Relaxed structures from a DFT study of Ru substituting for Si at the Σ5 (310)[001] symmetric tilt grain boundary in fluorite CoSi2

They can include metastable forms and reference structures, such as a clean host or a free molecule. Learned potentials proposed many of the starting structures, and made any amorphous part.

A periodic cell (58 Co, 1 Ru and 115 Si atoms), relaxed in r2SCAN with the first 30 atoms held:
174
Lattice="10.6311 0 0 0 8.4046 0 0 0 24.8159" pbc="T T T"
Co 2.725 0.786 0.029
Si 3.656 7.072 0.006
Co 8.019 0.847 0.064
Si 0.061 6.964 0.959
Si 1.296 2.67 1.147
Si 9.299 2.707 1.142
Si 6.72 2.503 1.173
Si 3.938 2.69 1.153
Co 5.468 6.508 1.215
Co 7.831 4.404 1.833
Si 4.041 0.046 1.969
Si 6.635 0.032 1.978
Si 9.235 0.237 1.963
Si 1.421 0.259 1.953
Co 2.629 4.325 1.968
Co 8.079 4.057 22.852
Si 1.355 8.123 22.975
Si 9.35 8.109 22.986
Si 1.401 2.174 23.518
Si 9.254 2.189 23.509
Co 5.449 6.568 23.541
Si 6.733 2.352 23.583
Si 3.936 2.537 23.591
Co 0.077 6.292 23.7
Co 10.608 3.738 24.37
Si 6.377 4.64 24.621
Co 4.04 4.792 24.641
Si 8.87 5.306 24.746
Si 1.798 5.151 24.792
Si 7.248 7.15 24.793
Co 5.315 1.775 2.721
Co 10.607 1.852 2.808
Si 1.361 5.995 2.811
Si 9.257 5.999 2.772
Si 3.982 5.964 2.879
Si 6.672 6.002 3.007
Si 9.232 3.528 3.615
Co 2.658 7.721 3.627
Si 1.346 3.507 3.663
Si 3.987 3.471 3.667
Si 6.612 3.48 3.654
Co 8.002 7.724 3.67
Co 10.601 5.193 4.434
Si 1.323 0.992 4.492
Si 4.005 0.979 4.5
Si 6.622 0.972 4.503
Si 9.31 1.001 4.513
Co 5.303 5.139 4.576
Co 2.677 2.646 5.346
Co 7.94 2.659 5.321
Si 1.321 6.871 5.309
Si 3.984 6.866 5.33
Si 9.31 6.876 5.339
Si 6.637 6.869 5.366
Si 1.335 4.361 6.123
Si 9.277 4.352 6.125
Co 5.311 0.141 6.204
Co 0.01 0.152 6.184
Si 3.987 4.304 6.24
Si 6.624 4.306 6.242
Si 1.353 1.823 7.03
Si 9.276 1.826 7.013
Co 2.652 6.034 6.995
Co 7.968 6.02 7.009
Si 3.981 1.813 7.078
Si 6.65 1.81 7.067
Co 10.626 3.527 7.782
Si 1.377 7.741 7.82
Si 9.259 7.726 7.798
Si 4.006 7.671 7.887
Si 6.621 7.668 7.897
Co 5.312 3.472 7.997
Si 1.251 5.281 8.628
Si 9.366 5.271 8.644
Si 3.877 5.14 8.691
Si 6.742 5.126 8.701
Co 7.978 0.94 8.775
Co 2.674 0.955 8.799
Si 9.335 2.648 9.458
Si 1.293 2.654 9.465
Co 10.619 7.132 9.527
Co 5.316 6.677 9.611
Si 3.891 2.808 9.705
Si 6.755 2.772 9.679
Co 2.376 4.41 10.349
Co 8.228 4.386 10.364
Si 4.005 8.363 10.366
Si 6.647 8.358 10.367
Si 1.33 0.329 10.615
Si 9.294 0.325 10.617
Co 5.34 1.68 11.067
Si 1.367 6.28 11.079
Si 9.234 6.271 11.077
Si 6.689 5.803 11.184
Si 3.902 5.857 11.172
Co 10.627 2.154 11.317
Co 10.614 4.752 11.941
Co 6.676 3.497 12.227
Ru 4.034 3.584 12.266
Si 3.576 1.231 12.37
Si 7.096 1.25 12.367
Si 1.702 3.312 12.385
Si 8.897 3.294 12.369
Co 2.675 7.593 12.428
Co 7.933 7.568 12.426
Si 10.626 1.456 13.377
Si 1.273 5.803 13.548
Si 9.306 5.788 13.547
Co 5.346 1.715 13.612
Si 6.667 5.648 13.556
Si 3.888 5.739 13.584
Si 1.427 8.202 14.346
Si 9.181 8.196 14.342
Co 2.541 4.11 14.395
Co 8.04 4.067 14.37
Si 4.035 8.299 14.374
Si 6.608 8.293 14.374
Co 5.314 6.563 15.128
Si 1.331 2.412 15.245
Si 9.288 2.404 15.249
Si 3.959 2.475 15.221
Co 10.614 6.638 15.219
Si 6.671 2.435 15.269
Co 2.67 0.7 16.029
Co 7.969 0.689 16.054
Si 1.303 4.931 16.091
Si 3.954 4.923 16.071
Si 6.659 4.914 16.065
Si 9.298 4.918 16.068
Co 10.623 3.214 16.911
Co 5.306 3.259 16.905
Si 1.337 7.434 16.902
Si 4.011 7.427 16.897
Si 6.615 7.42 16.884
Si 9.295 7.427 16.922
Si 1.343 1.538 17.734
Si 3.995 1.549 17.725
Si 9.289 1.538 17.746
Si 6.633 1.553 17.74
Co 7.953 5.761 17.748
Co 2.67 5.771 17.757
Si 1.348 4.061 18.565
Si 3.987 4.077 18.604
Si 6.63 4.078 18.596
Si 9.272 4.058 18.561
Co 0.012 8.272 18.574
Co 5.318 8.266 18.599
Co 2.669 2.37 19.418
Co 7.956 2.385 19.433
Si 1.336 6.59 19.439
Si 9.304 6.591 19.421
Si 3.99 6.591 19.471
Si 6.653 6.596 19.462
Si 1.359 0.679 20.244
Si 9.3 0.705 20.224
Co 10.613 4.877 20.222
Si 4.01 0.718 20.293
Si 6.631 0.717 20.282
Co 5.311 4.896 20.321
Si 1.282 3.159 21.059
Si 3.926 3.247 21.104
Si 6.687 3.248 21.119
Si 9.324 3.174 21.085
Co 2.669 7.448 21.176
Co 8.025 7.471 21.156
Si 1.322 5.747 21.853
Si 6.728 5.712 21.892
Si 9.328 5.73 21.915
Co 0 1.368 21.958
Co 5.314 1.627 22.035
Si 3.961 5.667 22.049
Co 2.459 4.04 22.772
Si 4.028 8.318 22.783
Si 6.657 8.319 22.751

A periodic cell (58 Co, 1 Ru and 115 Si atoms), relaxed in r2SCAN with the first 30 atoms held:
174
Lattice="10.6311 0 0 0 8.4046 0 0 0 24.8159" pbc="T T T"
Co 2.725 0.786 0.029
Si 3.656 7.072 0.006
Co 8.019 0.847 0.064
Si 0.061 6.964 0.959
Si 1.296 2.67 1.147
Si 9.299 2.707 1.142
Si 6.72 2.503 1.173
Si 3.938 2.69 1.153
Co 5.468 6.508 1.215
Co 7.831 4.404 1.833
Si 4.041 0.046 1.969
Si 6.635 0.032 1.978
Si 9.235 0.237 1.963
Si 1.421 0.259 1.953
Co 2.629 4.325 1.968
Co 8.079 4.057 22.852
Si 1.355 8.123 22.975
Si 9.35 8.109 22.986
Si 1.401 2.174 23.518
Si 9.254 2.189 23.509
Co 5.449 6.568 23.541
Si 6.733 2.352 23.583
Si 3.936 2.537 23.591
Co 0.077 6.292 23.7
Co 10.608 3.738 24.37
Si 6.377 4.64 24.621
Co 4.04 4.792 24.641
Si 8.87 5.306 24.746
Si 1.798 5.151 24.792
Si 7.248 7.15 24.793
Co 5.314 1.776 2.723
Co 10.605 1.847 2.81
Si 1.354 5.99 2.82
Si 9.258 5.997 2.78
Si 3.975 5.97 2.878
Si 6.675 6.006 3.007
Si 9.234 3.525 3.618
Co 2.648 7.715 3.639
Si 1.338 3.505 3.665
Si 3.979 3.47 3.673
Si 6.613 3.482 3.659
Co 8.004 7.724 3.675
Co 10.595 5.186 4.443
Si 1.299 0.972 4.515
Si 3.994 0.977 4.492
Si 6.622 0.971 4.506
Si 9.319 0.989 4.533
Co 5.3 5.15 4.567
Co 2.651 2.637 5.344
Co 7.953 2.657 5.325
Si 1.31 6.855 5.332
Si 3.96 6.852 5.353
Si 6.642 6.869 5.375
Si 9.304 6.864 5.354
Si 1.311 4.349 6.146
Co 5.297 0.135 6.195
Co 10.623 0.109 6.225
Si 3.953 4.322 6.207
Si 6.651 4.336 6.216
Si 9.29 4.344 6.157
Si 1.317 1.803 7.029
Si 6.638 1.814 7.049
Si 9.282 1.814 7.036
Co 2.614 6.016 7.039
Co 7.986 6.043 7.04
Si 3.96 1.804 7.05
Co 0.009 3.512 7.819
Co 5.306 3.505 7.889
Si 1.286 7.665 7.937
Si 3.971 7.685 7.871
Si 6.617 7.692 7.893
Si 9.315 7.702 7.94
Co 2.608 0.934 8.749
Si 3.926 5.157 8.7
Si 6.66 5.17 8.683
Si 9.339 5.194 8.674
Co 7.952 0.966 8.767
Si 1.298 5.202 8.792
Si 1.282 2.645 9.535
Si 3.902 2.692 9.465
Si 9.312 2.669 9.489
Si 6.637 2.72 9.61
Co 5.281 6.802 9.605
Co 10.601 6.909 9.706
Co 8.08 4.353 10.34
Si 3.958 0.097 10.377
Si 6.563 0.104 10.372
Co 2.613 4.295 10.429
Si 1.373 0.16 10.537
Si 9.22 0.265 10.521
Co 5.167 1.878 11.136
Si 3.799 6.088 11.121
Si 9.023 6.232 11.066
Si 6.569 5.847 11.188
Co 10.573 2.029 11.307
Co 10.605 4.743 11.713
Si 4.267 3.809 12.214
Si 1.708 3.234 12.297
Si 8.872 3.32 12.318
Co 6.59 3.636 12.255
Si 3.388 1.327 12.401
Si 6.961 1.374 12.396
Co 7.826 7.657 12.417
Co 2.695 7.605 12.467
Ru 10.618 7.793 12.467
Si 1.359 5.676 13.327
Si 10.575 1.606 13.429
Si 9.364 5.641 13.469
Co 5.17 1.911 13.622
Si 6.693 5.76 13.562
Si 3.911 5.932 13.563
Co 2.808 4.016 14.219
Co 7.991 4.103 14.355
Si 1.526 8.2 14.372
Si 9.071 8.173 14.354
Si 4.027 8.39 14.373
Si 6.551 8.389 14.368
Co 0.023 6.623 15.01
Co 5.312 6.643 15.135
Si 1.416 2.438 15.202
Si 9.226 2.437 15.24
Si 6.641 2.474 15.272
Si 3.973 2.437 15.405
Si 1.376 4.938 15.929
Co 7.952 0.713 16.028
Si 4.008 4.946 16.046
Si 9.316 4.952 16.014
Co 2.656 0.709 16.07
Si 6.655 4.96 16.068
Co 0.033 3.258 16.806
Si 1.312 7.42 16.844
Si 9.33 7.439 16.836
Si 4.009 7.448 16.907
Si 6.631 7.446 16.898
Co 5.331 3.292 16.968
Si 1.324 1.563 17.726
Si 6.648 1.569 17.748
Si 9.316 1.568 17.705
Co 2.649 5.766 17.69
Co 8.001 5.79 17.721
Si 4.003 1.56 17.775
Si 1.338 4.071 18.531
Si 9.313 4.065 18.516
Co 0.009 8.269 18.529
Si 3.975 4.106 18.614
Si 6.673 4.12 18.606
Co 5.326 8.277 18.6
Co 2.652 2.384 19.416
Co 7.99 2.4 19.414
Si 1.345 6.593 19.412
Si 3.979 6.594 19.441
Si 6.673 6.606 19.45
Si 9.317 6.603 19.415
Si 1.348 0.677 20.226
Si 9.316 0.706 20.203
Co 10.621 4.884 20.205
Si 4.008 0.727 20.296
Si 6.647 0.733 20.277
Co 5.316 4.915 20.319
Si 1.279 3.165 21.06
Si 9.335 3.182 21.081
Si 3.928 3.256 21.1
Si 6.695 3.254 21.107
Co 2.669 7.45 21.162
Co 8.035 7.479 21.15
Si 1.323 5.751 21.841
Si 6.739 5.722 21.891
Si 9.332 5.73 21.907
Co 0 1.368 21.954
Co 5.317 1.634 22.03
Si 3.956 5.671 22.05
Si 6.658 8.321 22.747
Co 2.458 4.044 22.773
Si 4.03 8.319 22.777

A slab (58 Co, 1 Ru and 115 Si atoms, net moment 1.1 μB), relaxed in r2SCAN with the first 30 atoms held:
174
Lattice="10.6311 0 0 0 8.4046 0 0 0 37.41" pbc="T T F"
Co 8.067 4.074 16.045
Si 1.344 8.139 16.164
Si 9.346 8.125 16.172
Si 1.404 2.187 16.713
Si 9.239 2.201 16.705
Co 5.44 6.574 16.734
Si 6.723 2.365 16.77
Si 3.931 2.54 16.78
Co 0.066 6.302 16.896
Co 10.599 3.744 17.556
Si 6.369 4.648 17.812
Co 4.032 4.795 17.834
Si 8.862 5.316 17.937
Co 2.718 0.79 18.036
Si 1.79 5.16 17.973
Si 3.649 7.077 18.015
Si 7.239 7.159 17.986
Co 8.003 0.861 18.071
Si 0.05 6.97 18.975
Si 9.291 2.719 19.149
Si 6.713 2.516 19.182
Si 1.285 2.681 19.154
Si 3.923 2.696 19.159
Co 5.461 6.512 19.225
Co 7.825 4.416 19.842
Si 6.624 0.042 19.986
Si 4.031 0.055 19.976
Si 9.226 0.244 19.969
Si 1.411 0.268 19.961
Co 2.617 4.339 19.97
Si 1.233 5.645 6.816
Si 9.413 5.662 6.774
Co 5.294 1.629 6.85
Si 4.445 5.301 6.863
Co 2.736 4.137 7.508
Si 1.607 7.943 7.478
Si 9.029 7.958 7.451
Si 6.611 0.006 7.645
Co 7.869 4.203 7.561
Si 4.056 8.337 7.611
Si 1.48 2.55 8.339
Co 5.381 6.628 8.294
Si 6.627 2.456 8.434
Si 9.11 2.593 8.378
Si 3.987 2.432 8.456
Co 10.627 6.605 8.571
Ru 10.627 0.81 8.716
Co 2.625 0.679 9.253
Co 8.031 0.722 9.273
Si 1.379 4.906 9.258
Si 4.013 4.916 9.277
Si 6.61 4.929 9.29
Si 9.252 4.931 9.262
Co 10.628 3.203 10.028
Co 5.304 3.233 10.149
Si 1.44 7.36 10.135
Si 4.041 7.419 10.062
Si 6.644 7.442 10.09
Si 9.197 7.37 10.147
Si 3.984 1.538 10.932
Si 6.645 1.555 10.94
Co 2.727 5.733 10.943
Si 1.382 1.615 10.957
Si 9.266 1.623 10.985
Co 7.923 5.732 10.97
Co 0.014 8.317 11.63
Si 1.337 4.067 11.747
Si 9.293 4.062 11.743
Si 4.003 4.063 11.835
Si 6.617 4.075 11.825
Co 5.317 8.268 11.768
Co 2.668 2.383 12.626
Co 7.956 2.402 12.639
Si 1.351 6.603 12.607
Si 9.304 6.619 12.604
Si 3.991 6.597 12.682
Si 6.647 6.603 12.673
Si 1.335 0.686 13.415
Si 9.319 0.711 13.397
Co 10.617 4.912 13.389
Si 4.01 0.723 13.479
Si 6.627 0.726 13.469
Co 5.306 4.915 13.543
Si 1.274 3.182 14.253
Si 9.327 3.205 14.281
Si 3.926 3.255 14.311
Si 6.679 3.26 14.322
Co 8.038 7.49 14.333
Co 2.644 7.465 14.356
Si 1.312 5.755 15.05
Co 10.625 1.39 15.133
Si 6.743 5.737 15.095
Si 9.328 5.738 15.105
Co 5.309 1.625 15.227
Si 3.935 5.687 15.248
Si 6.658 8.323 15.941
Co 2.455 4.049 15.965
Si 4.013 8.323 15.975
Co 5.305 1.787 20.726
Co 10.595 1.866 20.807
Si 1.344 6.005 20.832
Si 9.252 6.011 20.799
Si 3.96 5.981 20.881
Si 6.673 6.019 21.014
Si 9.229 3.546 21.624
Co 2.646 7.728 21.644
Si 1.321 3.53 21.664
Si 3.979 3.489 21.664
Si 6.601 3.497 21.658
Co 7.99 7.737 21.681
Si 1.309 1.005 22.491
Si 3.986 0.997 22.504
Si 6.614 0.993 22.511
Si 9.291 1.024 22.508
Co 10.588 5.203 22.468
Co 5.29 5.163 22.565
Co 2.651 2.677 23.328
Co 7.938 2.69 23.322
Si 1.319 6.87 23.339
Si 3.961 6.874 23.354
Si 6.624 6.886 23.379
Si 9.28 6.878 23.367
Co 5.294 0.154 24.202
Co 10.617 0.16 24.159
Si 3.959 4.335 24.22
Si 6.622 4.341 24.231
Si 1.304 4.363 24.171
Si 9.282 4.357 24.18
Si 1.31 1.843 24.989
Si 9.273 1.843 25.01
Si 3.982 1.857 25.026
Si 6.615 1.855 25.036
Co 7.934 6.032 25.048
Co 2.648 6.025 25.055
Si 1.358 7.763 25.808
Si 9.239 7.758 25.817
Co 5.295 3.548 25.937
Co 10.623 3.508 25.879
Si 3.974 7.72 25.892
Si 6.587 7.698 25.917
Co 2.644 1.033 26.689
Co 7.926 0.999 26.707
Si 1.308 5.204 26.723
Si 9.295 5.204 26.677
Si 3.903 5.183 26.777
Si 6.67 5.194 26.771
Co 10.626 6.971 27.404
Si 9.303 2.638 27.535
Si 1.286 2.66 27.563
Si 3.956 2.695 27.564
Si 6.651 2.716 27.612
Co 5.243 6.834 27.668
Si 1.266 0.211 28.344
Si 6.638 0.119 28.397
Si 3.932 0.202 28.386
Si 9.239 0.172 28.418
Co 8.121 4.363 28.449
Co 2.523 4.349 28.566
Si 9.394 6.152 29.03
Si 1.23 6.143 29.167
Co 5.306 1.802 29.27
Co 10.579 1.845 29.3
Si 6.543 5.895 29.252
Si 3.79 6.162 29.255
Si 4.2 3.628 29.944
Co 10.582 4.326 30.049
Co 2.516 7.829 30.049
Si 8.76 2.903 30.141
Co 7.924 7.54 30.075
Si 1.773 2.87 30.151
Co 6.561 3.641 30.223
Si 6.992 1.157 30.644
Si 3.639 1.241 30.693
Si 8.256 5.232 30.916

A slab (58 Co, 1 Ru and 115 Si atoms, net moment 0.6 μB), relaxed in r2SCAN with the first 30 atoms held:
174
Lattice="10.6311 0 0 0 8.4046 0 0 0 37.41" pbc="T T F"
Co 8.067 4.074 16.045
Si 1.344 8.139 16.164
Si 9.346 8.125 16.172
Si 1.404 2.187 16.713
Si 9.239 2.201 16.705
Co 5.44 6.574 16.734
Si 6.723 2.365 16.77
Si 3.931 2.54 16.78
Co 0.066 6.302 16.896
Co 10.599 3.744 17.556
Si 6.369 4.648 17.812
Co 4.032 4.795 17.834
Si 8.862 5.316 17.937
Co 2.718 0.79 18.036
Si 1.79 5.16 17.973
Si 3.649 7.077 18.015
Si 7.239 7.159 17.986
Co 8.003 0.861 18.071
Si 0.05 6.97 18.975
Si 9.291 2.719 19.149
Si 6.713 2.516 19.182
Si 1.285 2.681 19.154
Si 3.923 2.696 19.159
Co 5.461 6.512 19.225
Co 7.825 4.416 19.842
Si 6.624 0.042 19.986
Si 4.031 0.055 19.976
Si 9.226 0.244 19.969
Si 1.411 0.268 19.961
Co 2.617 4.339 19.97
Si 10.623 1.451 6.503
Co 5.286 1.533 6.808
Si 9.37 5.75 6.824
Si 1.227 5.724 6.863
Si 3.936 5.681 6.882
Co 2.613 4.084 7.545
Co 7.977 4.1 7.561
Si 1.392 8.198 7.587
Si 9.22 8.179 7.566
Si 3.965 8.306 7.597
Si 6.633 8.349 7.654
Co 5.323 6.604 8.299
Si 1.301 2.383 8.418
Si 3.968 2.435 8.4
Si 6.642 2.422 8.401
Si 9.284 2.43 8.397
Co -0.001 6.637 8.54
Si 3.979 4.899 9.248
Si 6.645 4.932 9.205
Si 9.268 4.924 9.246
Co 2.662 0.712 9.266
Co 7.988 0.727 9.274
Si 1.341 4.91 9.271
Co 5.308 3.254 10.104
Co 10.616 3.251 10.077
Si 4.024 7.426 10.056
Si 6.633 7.428 10.064
Si 1.349 7.46 10.143
Si 9.289 7.468 10.154
Si 1.318 1.562 10.931
Si 3.994 1.557 10.922
Si 6.641 1.575 10.928
Si 9.313 1.562 10.945
Co 2.695 5.77 10.935
Co 7.941 5.765 10.936
Si 1.345 4.071 11.759
Si 3.99 4.078 11.795
Si 6.628 4.087 11.775
Si 9.277 4.071 11.752
Co 0.015 8.284 11.821
Co 5.321 8.27 11.762
Co 2.665 2.381 12.606
Co 7.961 2.402 12.62
Si 1.354 6.593 12.634
Si 9.294 6.6 12.62
Si 3.992 6.599 12.668
Si 6.652 6.605 12.656
Si 9.287 0.722 13.434
Co 10.615 4.896 13.412
Si 1.37 0.693 13.461
Si 4.013 0.725 13.472
Si 6.625 0.729 13.463
Co 5.31 4.906 13.507
Si 1.278 3.176 14.248
Si 9.322 3.198 14.279
Si 3.928 3.255 14.292
Si 6.683 3.259 14.304
Co 8.012 7.484 14.347
Co 2.678 7.458 14.372
Si 6.72 5.722 15.085
Si 9.321 5.747 15.105
Si 1.323 5.762 15.053
Co 10.624 1.397 15.156
Co 5.31 1.634 15.222
Si 3.959 5.67 15.24
Si 6.65 8.329 15.946
Co 2.46 4.046 15.96
Si 4.025 8.331 15.982
Co 5.302 1.788 20.725
Co 10.599 1.865 20.807
Si 1.346 6.005 20.828
Si 9.249 6.013 20.794
Si 3.961 5.98 20.88
Si 6.672 6.018 21.014
Si 9.233 3.546 21.614
Co 2.645 7.731 21.641
Si 1.326 3.526 21.67
Si 3.969 3.483 21.677
Si 6.601 3.496 21.655
Co 7.99 7.739 21.681
Si 1.305 1.002 22.496
Si 3.979 1 22.499
Si 6.609 0.988 22.511
Si 9.301 1.017 22.511
Co 10.591 5.205 22.459
Co 5.289 5.16 22.565
Co 7.945 2.682 23.308
Si 1.308 6.877 23.33
Si 3.961 6.872 23.344
Co 2.639 2.664 23.357
Si 6.623 6.889 23.375
Si 9.293 6.888 23.363
Co 5.277 0.156 24.202
Co 10.624 0.163 24.179
Si 3.962 4.331 24.218
Si 6.642 4.346 24.21
Si 1.296 4.37 24.169
Si 9.278 4.362 24.157
Si 1.309 1.84 25.036
Si 6.633 1.829 25.016
Si 9.273 1.847 25.012
Co 2.632 6.044 25.033
Co 7.959 6.039 25.032
Si 3.95 1.824 25.057
Si 1.324 7.741 25.838
Si 9.26 7.753 25.848
Co 5.339 3.508 25.902
Co 10.594 3.542 25.867
Si 3.953 7.73 25.884
Si 6.616 7.705 25.88
Co 7.935 1.008 26.717
Si 1.304 5.234 26.722
Si 3.943 5.182 26.683
Si 6.689 5.167 26.724
Si 9.289 5.231 26.697
Co 2.589 0.997 26.794
Si 1.224 2.733 27.525
Si 4.005 2.69 27.475
Si 9.259 2.679 27.52
Co 10.62 6.97 27.505
Co 5.286 6.808 27.564
Si 6.635 2.713 27.671
Si 6.621 0.114 28.348
Si 4.033 0.069 28.394
Co 2.662 4.332 28.373
Co 8.077 4.397 28.443
Si 1.095 0.196 28.512
Si 9.199 0.242 28.503
Si 9.286 6.213 29.083
Co 5.259 1.747 29.225
Si 6.493 5.887 29.212
Si 3.884 6.022 29.185
Ru 2.624 1.835 29.314
Co 10.507 2.017 29.304
Si 1.176 5.949 29.275
Si 4.211 3.631 29.946
Co 2.578 7.692 30.049
Co 7.791 7.597 30.073
Si 8.666 2.962 30.161
Si 1.369 3.597 30.162
Co 6.481 3.606 30.195
Co 10.1 4.606 30.346
Si 6.95 1.247 30.603
Si 7.979 5.279 30.972

A slab (58 Co and 116 Si atoms, net moment 1.3 μB), relaxed in r2SCAN with the first 30 atoms held:
174
Lattice="10.6311 0 0 0 8.4046 0 0 0 37.41" pbc="T T F"
Co 8.067 4.074 16.045
Si 1.344 8.139 16.164
Si 9.346 8.125 16.172
Si 1.404 2.187 16.713
Si 9.239 2.201 16.705
Co 5.44 6.574 16.734
Si 6.723 2.365 16.77
Si 3.931 2.54 16.78
Co 0.066 6.302 16.896
Co 10.599 3.744 17.556
Si 6.369 4.648 17.812
Co 4.032 4.795 17.834
Si 8.862 5.316 17.937
Co 2.718 0.79 18.036
Si 1.79 5.16 17.973
Si 3.649 7.077 18.015
Si 7.239 7.159 17.986
Co 8.003 0.861 18.071
Si 0.05 6.97 18.975
Si 9.291 2.719 19.149
Si 6.713 2.516 19.182
Si 1.285 2.681 19.154
Si 3.923 2.696 19.159
Co 5.461 6.512 19.225
Co 7.825 4.416 19.842
Si 6.624 0.042 19.986
Si 4.031 0.055 19.976
Si 9.226 0.244 19.969
Si 1.411 0.268 19.961
Co 2.617 4.339 19.97
Si 10.623 1.451 6.503
Co 5.287 1.533 6.809
Si 9.371 5.75 6.824
Si 1.227 5.724 6.863
Si 3.937 5.679 6.882
Co 2.613 4.083 7.545
Co 7.977 4.1 7.561
Si 1.392 8.197 7.586
Si 9.22 8.179 7.566
Si 3.965 8.306 7.596
Si 6.634 8.348 7.654
Co 5.323 6.604 8.299
Si 1.301 2.383 8.418
Si 3.968 2.435 8.4
Si 6.643 2.421 8.401
Si 9.284 2.43 8.397
Co -0.001 6.636 8.54
Si 3.979 4.898 9.248
Si 6.645 4.932 9.205
Si 9.268 4.924 9.246
Co 2.662 0.712 9.265
Co 7.988 0.727 9.275
Si 1.341 4.91 9.27
Co 5.308 3.253 10.104
Co 10.616 3.251 10.077
Si 4.024 7.426 10.056
Si 6.633 7.428 10.064
Si 1.349 7.46 10.143
Si 9.289 7.467 10.154
Si 1.318 1.562 10.93
Si 3.994 1.557 10.922
Si 6.642 1.575 10.928
Si 9.314 1.562 10.945
Co 2.695 5.77 10.935
Co 7.941 5.765 10.936
Si 1.345 4.071 11.759
Si 3.99 4.077 11.795
Si 6.628 4.087 11.775
Si 9.278 4.07 11.752
Co 0.015 8.284 11.82
Co 5.321 8.269 11.762
Co 2.665 2.381 12.606
Co 7.961 2.401 12.62
Si 1.354 6.593 12.634
Si 9.294 6.599 12.62
Si 3.992 6.599 12.668
Si 6.652 6.604 12.656
Si 9.287 0.722 13.433
Co 10.615 4.896 13.412
Si 1.37 0.692 13.461
Si 4.014 0.725 13.472
Si 6.625 0.729 13.463
Co 5.31 4.905 13.506
Si 1.278 3.176 14.248
Si 9.322 3.198 14.279
Si 3.928 3.255 14.291
Si 6.683 3.259 14.304
Co 8.012 7.484 14.347
Co 2.679 7.458 14.372
Si 6.72 5.722 15.085
Si 9.321 5.746 15.105
Si 1.323 5.762 15.054
Co 10.624 1.396 15.156
Co 5.31 1.634 15.222
Si 3.96 5.67 15.24
Si 6.65 8.329 15.946
Co 2.46 4.046 15.96
Si 4.025 8.332 15.982
Co 5.304 1.789 20.725
Co 10.596 1.864 20.808
Si 1.344 6.004 20.832
Si 9.249 6.012 20.794
Si 3.965 5.978 20.884
Si 6.67 6.016 21.016
Si 9.23 3.545 21.621
Co 2.644 7.73 21.641
Si 1.32 3.529 21.665
Si 3.976 3.487 21.67
Si 6.604 3.496 21.66
Co 7.992 7.737 21.68
Si 1.3 1.001 22.502
Si 3.982 1 22.499
Si 6.616 0.992 22.506
Si 9.293 1.021 22.511
Co 10.582 5.204 22.463
Co 5.296 5.158 22.575
Co 2.643 2.672 23.334
Co 7.944 2.686 23.32
Si 1.298 6.883 23.328
Si 3.965 6.876 23.338
Si 6.632 6.884 23.379
Si 9.28 6.88 23.372
Co 5.297 0.155 24.189
Co 10.596 0.162 24.178
Si 3.97 4.32 24.227
Si 6.634 4.34 24.242
Si 1.294 4.362 24.167
Si 9.279 4.361 24.181
Si 3.97 1.837 25.029
Si 6.633 1.832 25.027
Si 9.26 1.848 25.038
Si 1.288 1.851 24.998
Co 2.634 6.035 25.009
Co 7.95 6.041 25.055
Si 1.317 7.728 25.828
Co 5.331 3.493 25.943
Co 10.608 3.529 25.884
Si 3.955 7.723 25.855
Si 6.606 7.715 25.897
Si 9.243 7.769 25.865
Co 2.599 1.001 26.686
Si 1.295 5.237 26.706
Si 3.96 5.199 26.66
Si 9.29 5.22 26.714
Co 7.911 1.026 26.761
Si 6.674 5.176 26.753
Si 3.954 2.637 27.525
Si 9.303 2.674 27.55
Co 10.613 6.981 27.498
Si 1.295 2.679 27.56
Co 5.26 6.847 27.584
Si 6.589 2.705 27.739
Si 3.86 0.115 28.348
Co 2.677 4.382 28.329
Si 6.584 0.12 28.385
Si 1.243 0.238 28.42
Si 9.214 0.208 28.511
Co 8.088 4.372 28.465
Si 9.34 6.176 29.101
Si 6.427 5.837 29.236
Si 1.224 5.979 29.233
Si 3.828 6.119 29.202
Co 10.563 1.951 29.32
Co 5.099 1.681 29.369
Si 4.145 3.627 29.864
Si 1.6 3.345 30.033
Co 2.529 7.722 30.036
Co 6.472 3.522 30.145
Co 7.782 7.52 30.078
Si 8.673 2.879 30.173
Co 10.276 4.467 30.305
Si 6.912 1.161 30.63
Si 3.161 1.384 30.587
Si 8.022 5.211 30.913
